Calculated properties

| Formula | System | Functional | Remark | Result |
|---|---|---|---|---|
| isolated system of one neutral fluorine atom and one neutral cobalt atom | lowest-energy state found, with respect to the isolated atoms | scalar-relativistic MP2 | not checked against measurements; less sure, as one determinant describes the pair poorly | interaction potential at an internuclear distance of 1.5 Å -3.713 eV |
| isolated system of one neutral silicon atom and one neutral silver atom | lowest-energy state found, with respect to the isolated atoms | scalar-relativistic r²SCAN | not checked against measurements | interaction potential at an internuclear distance of 0.2 Å 11685.9 eV; interaction potential at an internuclear distance of 0.25 Å 7176.1 eV; interaction potential at an internuclear distance of 0.3 Å 4746.4 eV; interaction potential at an internuclear distance of 0.35 Å 3308.2 eV; interaction potential at an internuclear distance of 0.4 Å 2337.6 eV; interaction potential at an internuclear distance of 0.45 Å 1673.5 eV |
| isolated system of one neutral sodium atom and one neutral magnesium atom | lowest-energy state found, with respect to the isolated atoms | scalar-relativistic PBE0 | not checked against measurements | interaction potential at an internuclear distance of 0.8 Å 94.23 eV; interaction potential at an internuclear distance of 0.9 Å 57.53 eV; interaction potential at an internuclear distance of 1 Å 36.22 eV; interaction potential at an internuclear distance of 1.1 Å 23.73 eV; interaction potential at an internuclear distance of 1.2 Å 16.26 eV; interaction potential at an internuclear distance of 1.3 Å 11.67 eV |
| an isolated pair of neutral Te and Re atoms | lowest electronic state found, relative to the separate atoms | scalar-relativistic CCSD(T) | not checked against measurements | interaction potential at an internuclear distance of 0.4 Å 8446.8 eV |
| isolated system of one neutral potassium atom and one neutral cobalt atom | lowest-energy state found, with respect to the isolated atoms | scalar-relativistic LDA | not checked against measurements | interaction potential at an internuclear distance of 1.1 Å 35.48 eV; interaction potential at an internuclear distance of 1.2 Å 21.16 eV; interaction potential at an internuclear distance of 1.3 Å 12.09 eV; interaction potential at an internuclear distance of 1.4 Å 6.494 eV; interaction potential at an internuclear distance of 1.5 Å 3.202 eV; interaction potential at an internuclear distance of 1.6 Å 1.385 eV |
| isolated system of one neutral copper atom and one neutral osmium atom | lowest-energy state found, with respect to the isolated atoms | scalar-relativistic PBE0 | not checked against measurements | interaction potential at an internuclear distance of 0.35 Å 7744.2 eV; interaction potential at an internuclear distance of 0.4 Å 5229.9 eV; interaction potential at an internuclear distance of 0.45 Å 3661.1 eV; interaction potential at an internuclear distance of 0.5 Å 2629.5 eV; interaction potential at an internuclear distance of 0.6 Å 1395.4 eV; interaction potential at an internuclear distance of 0.7 Å 753.8 eV |
| isolated system of one neutral ruthenium atom and one neutral tin atom | lowest-energy state found, with respect to the isolated atoms | scalar-relativistic CCSD(T) | not checked against measurements; less sure, as one determinant describes the pair poorly | interaction potential at an internuclear distance of 2.2 Å -2.069 eV |
| isolated system of one neutral selenium atom and one neutral silver atom | lowest-energy state found, with respect to the isolated atoms | scalar-relativistic LDA | not checked against measurements | interaction potential at an internuclear distance of 0.7 Å 756.8 eV; interaction potential at an internuclear distance of 0.8 Å 465.8 eV; interaction potential at an internuclear distance of 0.9 Å 286.8 eV; interaction potential at an internuclear distance of 1 Å 175.0 eV; interaction potential at an internuclear distance of 1.1 Å 107.3 eV; interaction potential at an internuclear distance of 1.2 Å 66.10 eV |
| isolated system of one neutral copper atom and one neutral silver atom | lowest-energy state found, with respect to the isolated atoms | scalar-relativistic LDA | not checked against measurements | interaction potential at an internuclear distance of 1.3 Å 34.57 eV; interaction potential at an internuclear distance of 1.4 Å 20.78 eV; interaction potential at an internuclear distance of 1.5 Å 11.96 eV; interaction potential at an internuclear distance of 1.6 Å 6.314 eV; interaction potential at an internuclear distance of 1.8 Å 0.450 eV; interaction potential at an internuclear distance of 2 Å -1.783 eV |
| isolated system of one neutral titanium atom and one neutral strontium atom | lowest-energy state found, with respect to the isolated atoms | scalar-relativistic LDA | not checked against measurements | interaction potential at an internuclear distance of 0.25 Å 8837.7 eV; interaction potential at an internuclear distance of 0.3 Å 5816.3 eV; interaction potential at an internuclear distance of 0.35 Å 4023.9 eV; interaction potential at an internuclear distance of 0.4 Å 2757.0 eV; interaction potential at an internuclear distance of 0.45 Å 1952.8 eV; interaction potential at an internuclear distance of 0.5 Å 1431.4 eV |
| isolated system of one neutral argon atom and one neutral osmium atom | lowest-energy state found, with respect to the isolated atoms | scalar-relativistic CCSD(T) | not checked against measurements; lacks spin-orbit coupling, which matters here | interaction potential at an internuclear distance of 1.6 Å 11.49 eV; interaction potential at an internuclear distance of 1.8 Å 5.323 eV; interaction potential at an internuclear distance of 2 Å 2.755 eV; interaction potential at an internuclear distance of 2.2 Å 1.474 eV; interaction potential at an internuclear distance of 2.4 Å 0.837 eV; interaction potential at an internuclear distance of 2.6 Å 0.503 eV |
| an isolated pair of neutral C and Ca atoms | lowest electronic state found, relative to the separate atoms | scalar-relativistic ωB97M-V | not checked against measurements | interaction potential at an internuclear distance of 0.8 Å 66.77 eV; interaction potential at an internuclear distance of 0.9 Å 38.29 eV; interaction potential at an internuclear distance of 1 Å 22.32 eV; interaction potential at an internuclear distance of 1.1 Å 13.38 eV; interaction potential at an internuclear distance of 1.2 Å 8.262 eV; interaction potential at an internuclear distance of 1.3 Å 5.154 eV |